DFT results

compound & case & method & remark & a_iso (75As, atom with the most spin, q = -1) [MHz] \\
\hline
a Si dangling bond (backed by one Ge, one O and one Si) with As in place of the Si near the interface of HfO2/SiO2 on Si0.5Ge0.5(001) strained to Si & 0.6 Å into the Si0.5Ge0.5 from interface 1, the upper (001) face of Si0.5Ge0.5 against SiO2 & HSE & one site in one model; this method missed its lab check & 13.6 \\